Simulation summary

When Zr3TiSe8 [Cmmm] is calculated with GFN1-xTB (tight binding), the volume per atom is 24.4 Å³ per atom.

When Ru2Al3 [I4/mmm] (-0.75% uniaxial strain along [100]) is calculated with r2SCAN, the volume per atom is 13.5 Å³ per atom.

When HfWO5 [Pm] (+2% biaxial strain in the (001) plane) is calculated with r2SCAN, the volume per atom is 13.2 Å³ per atom.

We ran r2SCAN on Ag7Zn3 [C2/m] and found that its calculated VBM–CBM gap is 0.00 eV.

We ran r2SCAN on Tl2RbAsF6 [Fm-3m] and found that its hole effective mass mh* harmonically averaged over directions is 1.567 m0 and its median of the optical transition energies is 8.024 eV.

We ran LDA on Pt5Ni [Cmmm] (remark: doubtful: it includes the strain energy of another functional's geometry) and found that its formation energy from the elements is 0.00 eV atom⁻¹.

We ran LDA on ZrSnPtS6 [P3m1] and found that its calculated minimum vertical band gap is 1.226 eV.

We ran HSE12+SOC on MgSr [Pm-3m] and found that its near-Fermi-level density of states (DOS, window half-width ≈ 0.2 eV) is 0.667 states/eV per atom, its avg. Fermi velocity vF is 6.717 10⁵ m/s, its G_VRH is 11.24 GPa, its Young's modulus E in the Hill approximation is 28.31 GPa, its second-order elastic constant C11 is 26.23 GPa and its second-order elastic constant C12 is 16.32 GPa.

When CoV [Pm-3m] (+0.5% uniaxial strain along [110]) is calculated with MEAM (force field), the volume per atom is 11.4 Å³ per atom.

We ran r2SCAN on Sr4AgCu3 [Pmm2] and found that its cell length a is 4.454 Å, its lattice parameter b is 4.506 Å, its cell length c is 11.62 Å, its mass per unit volume is 4.620 g/cm^3, its average nearest-neighbor distance is 2.895 Å and its shortest Cu nearest-neighbour distance is 2.533 Å.

When SbMnSe5 [P21/m] is calculated with r²SCAN+rVV10, the volume per atom is 24.8 Å³ per atom.

When Fr3HBr2 [P-3m1] is calculated with PBEsol, the formation energy from the elements is -1.23 eV atom⁻¹.